1. pseudomorphic Fe on V(100), 1 monolayer: r2SCAN+rVV10 (remark: the slab's magnetism may be an artefact) work function 4.04 eV, shortest distance from the first layer to substrate V 2.47 Å, Bader charge per atom of the first layer -0.45 e, magnitude of the top layer's Hirshfeld spin moment per atom 2.88 μB, top layer's d-band centre relative to the Fermi level -1.58 eV
2. reaction [Mn(H<sub>2</sub>O)<sub>6</sub>]²⁺(aq) + F⁻(aq) ⇌ [MnF(H<sub>2</sub>O)<sub>5</sub>]⁺(aq) + H<sub>2</sub>O: PBE0-D3(BJ)/SMD//B3LYP-D4 with no outer waters (remark: the same calculation in ωB97M-V/SMD missed its lab check; the method's mean absolute error on like measurements is 8.8 log units) log10 of the binding constant at 25 °C 14.2
3. beta-Ga<sub>2</sub>O<sub>3</sub> (C2/m, #12), Ga-site Li neighboring O-site N, most stable geometry for each charge state: DD-r2SCAN (remark: the supercell may bias an open shell's anisotropy; not checked against measurements) slope of the formation energy with tensile biaxial strain in the (001) plane (charge +1, Fermi level at the valence band top) -58 meV/%, slope of the formation energy with tensile strain under uniaxial stress along [100] (charge +1, Fermi level at the valence band top) -24 meV/%
4. amorphous 1:1:4 indium-gallium-zinc oxide, Ga atom (bonded to 4 O; 3.69 Å from the defect) at an O vacancy holding one H (charge +1; as H on metal; the missing O was bonded to 1 In, 1 Ga and 2 Zn; nearest metals Ga at 1.9 Å, Zn at 2.0 Å, In at 2.5 Å, Zn at 2.6 Å and Zn at 3.3 Å): r²SCAN (remark: not checked against measurements; a learned potential made the glass; without the cell's charged background, about 0.2 eV higher per unit of positive charge; with the core hole its sign may differ) initial-state Ga 1s binding-energy shift (relative to its element's mean in the defect-free film) 0.52 eV, initial-state Ga 1s binding-energy shift (relative to the same atom without the defect) 0.06 eV
5. bcc Mo(110) / Ti-terminated C49 TiSi2(010) junction, bottom layer first, 9 lower to 5 upper surface cells, strain at most 1.5%, close-packed rows parallel: PBEsol + Landauer transport (remark: the same calculation in r2SCAN missed its lab check on sharp joins of pure metals; an idealized interface; may not be converged) specific resistance 7.28 fΩ m², mean electron reflection probability (incident from the lower Mo) 91.6 %, mean electron reflection probability (incident from the upper TiSi2) 55.9 %, Landauer conductance per area 0.1013 ×10¹⁵ S/m²
6. bond scission in a free Ni(CO)<sub>2</sub>(N<sub>2</sub>) molecule to form Ni(CO)(N<sub>2</sub>) and CO: B2GP-PLYP-D3(BJ)//ωB97X-D3(BJ) (remark: not checked against measurements) bond dissociation energy at 0 K 1.70 eV
7. Ru (P6<sub>3</sub>/mmc, #194), substitutional W: r²SCAN Bader charge of W 0.90 e, magnetic moment of W 0.0 μB, relaxation volume 2.3 Å³, shortest W-Ru distance 2.65 Å
8. wurtzite Al<sub>0.75</sub>Sc<sub>0.25</sub>N doped with 50% Ga on the cation sites, σ = 0, single SQS configuration, Ga<sub>24</sub>Sc<sub>12</sub>Al<sub>12</sub>N<sub>48</sub>: HSE06 (remark: the same calculation in r2SCAN+rVV10 missed its lab check) electromechanical coupling kt² 8.7 %